Calculated properties

## (001) ordered Ge0.5Si0.5O2 surface (space group P21/c), 9.3 Å slab
r²SCAN results
remark: doubtful: it includes the strain energy of another functional's geometry
surface energy per unit area: 1.93 J/m²

## Ga5P4As (space group Imm2), Si substituting for Ga (next to 4 P), 20% Si
r²SCAN results
calculated gap between the highest occupied and lowest unoccupied levels: 0.000 eV

## ordered Sr0.5Ca0.5MoO4 (space group I-4)
r²SCAN results
remark: doubtful: it includes the strain energy of another functional's geometry
formation energy from the elements: -2.79 eV per atom

## (010) HfSnO4 surface (space group Cmmm), 10.2 Å slab
PET-OMat-S (machine-learned potential) results
surface energy per unit area: 1.24 J/m²

## (001) Ni surface (space group Fm-3m), 5.2 Å slab
SevenNet-l3i5 (machine-learned potential) results
surface energy per unit area: 2.13 J/m²
experiment: Ni (Fm-3m): mean surface energy 1.86 J/m²

## La2Ni2In (space group P4/mbm), (100) surface, 7.5 Å film
GGA-PBEsol results
average nearest-neighbor distance: 2.574 Å
distance between the top and bottom atomic planes of the slab: 6.474 Å
minimum distance between any two atoms: 2.426 Å

## Zr3CN (space group R3c)
GGA-PBEsol results
D(E) averaged from about 0.4 eV below to about 0.4 eV above EF: 0.610 states/eV per atom

## PdNb2S6 (space group C2/m), atomically thin sheet, 2-layer
rev-vdW-DF2 results
cleaving energy: 0.40 J/m²

## (0001) rhombohedral In2O3 surface, 4.8 Å slab
PET-OMat-S (machine-learned potential) results
surface energy per unit area: 1.08 J/m²

## (100) ordered Zr0.5Ti0.5O2 surface (space group C2/m), 15.4 Å slab
GGA-PBEsol results
remark: doubtful: it includes the strain energy of another functional's geometry
surface energy per unit area: 1.28 J/m²

## PbSi5Ge4C2 (space group Cm)
PET-MAD-S 1.6 (machine-learned potential) results
speed of sound (shear waves, polycrystal): 3.352 km/s
θD^el: 417.6 K

## Hf5Ga3 (space group P63/mcm), neutral Ga vacancy defect, calculated in a cell of 32 atoms
GGA-PBEsol results
D(E) averaged from about 0.4 eV below to about 0.4 eV above EF: 0.789 states/eV per atom

## (11-20) ordered Si0.5Ge0.5 surface (space group P-6m2), 9.8 Å thick hydrogen-passivated film
r²SCAN results
calculated minimum vertical band gap: 2.080 eV

## TiSn3S7Se, neutral Sn vacancy defect (next to 5 S and 1 Se) in a sheet, calculated in a cell of 36 atoms
HSE03 results
remark: doubtful
conduction band minimum below the vacuum level: 5.45 eV

## (11-20) GaAlInP3 surface (space group P3m1), 7.9 Å slab
HSE results
conduction band minimum below the vacuum level: 3.88 eV

## (11-20) AuCu3OS surface (space group R3m), 6.6 Å slab
optB88-vdW results
IP: 5.48 eV